gas-phase reaction e + CoI(CO)3 → CO⁺ + CoI(CO)2 + 2e
functional: B2GP-PLYP-D3(BJ)//ωB97X-D3(BJ)
remark: not checked against measurements; a ground state's spin is unsure
thermochemical threshold energy at 0 K: 15.13 eV

Rh cluster with 6 atoms on Cu(111), minimum-energy configuration found, non-reacted with the surface
functional: RPBE
remark: the same calculation in r2SCAN+rVV10 missed its lab check; the program warned about an electronic state
energy to detach one atom as an isolated adatom: 1.58 eV

O-site vacancy in amorphous quaternary In–Ga–Zn–O, In:Ga:Zn = 3:2:1, number of atoms: 174, sample index: 1, Fermi level: CBM, reference: ½O2
functional: HISS
remark: a learned potential made the glass; not checked against measurements; the highest saddle's energy is only estimated
lowest formation energy plus long-range migration barrier (charge +2): 4.72 eV

H-transfer step from adsorbed CHCH(CH)O to the Ir(211) surface, CHCH(CH)O* → CHCH(C)O* + H*
functional: rev-vdW-DF2
C-H distance in the transition state (breaking bond): 1.51 Å
magnitude of the transition state's imaginary frequency (rigid slab): 788 cm-1
net Bader charge on the adsorbate in the transition state: -0.83 e
zero-point correction to the forward barrier: -0.16 eV

Si vacancy near the interface of SiO2 on 4H-SiC(11-20), in 4H-SiC, 3.8 Å from interface 2, site coordinated by 4 C
functional: HISS
remark: one site in one model; one charge is only metastable; the same calculation in HSE06 missed its lab check
transition level above valence band of 4H-SiC (-3/-4): 3.87 eV

amorphous SiO2 surface bearing 4.1 Si-CH3 groups per square nanometer, etch step (*O)3Si(CH3) + HF(g) + HF(g) → (*O)2SiF(CH3) + *OH + HF(g) (HF breaking the Si-O back bond, with a second HF as the proton's relay), surface Si with pre-reaction bonds to O of 1.62, 1.64 and 1.67 Å and to C of 1.85 Å, of which the 1.62 Å one breaks, lateral cell area 1.45 nm²
functional: r2SCAN+rVV10
remark: not checked against measurements; one patch of a glass that a learned potential made; one site of one small amorphous model
co-adsorption energy of both molecules before reaction (negative if bound): -0.95 eV
reaction energy (from the separated reactants to the separated products, at the best site found): -2.14 eV

tetragonal Hf0.25Zr0.75O2 in P42/nmc with non-compensating O vacancies at 3.12% of the O sites, relaxed lattice parameters and positions (zero stress), one Zr24Hf8O62 SQS, no configurational averaging
functional: HSE06
remark: not checked against measurements
computed band gap (counting any defect levels): 1.96 eV

Al [Fm-3m], cleavage along a (111) plane doped with Co at Al sites, Co in the uncleaved crystal, Co areal density 3.63 nm⁻², i.e. 1 per 4 primitive 2D cells, uncharged cell, interlayer spacing 2.30 Å at the cut
functional: r²SCAN
Bader charge of Co: -1.22 e
shortest Co-Al distance: 2.675 Å
magnetic moment of Co: 0.56 μB
expansion normal to the sheet: -0.26 Å

clean Si(100)-p(2×2) with buckled dimers, Cl atom (in C2H6ClSi; bonded to Si) of reacted SiMe2Cl2 (split into C2H6ClSi (on Si) and Cl (on Si)), adsorbate coverage of 0.85 per nm²
functional: HSE06 ΔSCF on r2SCAN+rVV10 geometries
remark: not checked against measurements; other products may be lower
core-level Cl 2p3/2 binding-energy shift (relative to Cl bonded to Si in gaseous SiMe2Cl2): -1.42 eV

SiCl3CH3* ⟶ SiCl2CH3* + Cl* at the Si-terminated (011) facet of PtSi (lattice constants b < a < c)
functional: harmonic transition-state theory on r2SCAN+rVV10//rev-vdW-DF2
remark: the same calculation in rev-vdW-DF2 missed its lab check on barriers
log10 of the forward rate constant in s⁻¹ (200 °C): 5.2
log10 of the forward rate constant in s⁻¹ (300 °C): 6.5
log10 of the forward rate constant in s⁻¹ (400 °C): 7.3
log10 of the backward rate constant in s⁻¹ (300 °C, per site at unit coverages): -7.6
log10 of the reaction probability per collision from the gas (300 °C): -6.1

RuF* + H* -> Ru* + HF* on ruthenium(0001)
functional: rev-vdW-DF2
remark: this method puts whole depositions too far uphill
reaction energy (each species adsorbed separately): 1.49 eV

wurtzite AlN [P63mc], Mo on Al's site, charge +1, 2 unpaired electrons
functional: HSE06 (partly with r2SCAN force constants) + T-matrix
remark: not checked against measurements; the defect's scattering is probably a little low; a weak resonance can come from the cell's size; leaves out scattering by the defect's spin or reorientation
resonant phonon-scattering frequency: 3.0 THz

isolated neutral Nb–Ta diatomic system, ΔE = E_pair − ΣE_atom, lowest electronic state identified
functional: scalar-relativistic PBE0
remark: not checked against measurements; lacks spin-orbit coupling, which matters here
interaction energy (1.1 Å apart): 126.8 eV
interaction energy (1.2 Å apart): 75.78 eV
interaction energy (1.3 Å apart): 44.29 eV
interaction energy (1.4 Å apart): 24.73 eV
interaction energy (1.5 Å apart): 12.74 eV
interaction energy (1.6 Å apart): 5.589 eV

the reaction Ti(C6H6)2(g) + 1/2 [AlCl3]2(g) + 3/2 H2(g) → TiAl(s) + 2 C6H6(g) + 3 HCl(g)
functional: rev-vdW-DF2
remark: this method missed its lab check, putting depositions too far uphill
electronic reaction energy: 2.92 eV
reaction free energy with each gas at 1 bar (200 °C): 1.56 eV
reaction free energy with each gas at 1 bar (300 °C): 1.27 eV
reaction free energy with each gas at 1 bar (400 °C): 0.99 eV

free-standing (110) slab of polar orthorhombic (Pca21) ZrO2 with 8 cation layers, polar axis along c, 3 O replaced by NH on each surface per 37 Å² cell
functional: r2SCAN+rVV10
remark: not checked against measurements
surface stress along the cell's 5.08 Å edge (positive if tensile): -3.22 N/m
surface stress perpendicular to the cell's 5.08 Å edge (positive if tensile): 4.13 N/m
magnitude of the shear surface stress along the cell's 5.08 Å edge: 0.07 N/m

Y-substituted wurtzite Ga0.75Sc0.25N (4.17% cation-site substitution), zero stress, single Ga34Sc12Y2N48 SQS, homogeneous polarization switching via the nonpolar h-BN-like phase
functional: r2SCAN+rVV10
volume per cation site (at the transition state): 23.55 Å³
c/a ratio (at the transition state): 1.332
computed band gap (at the transition state): 1.87 eV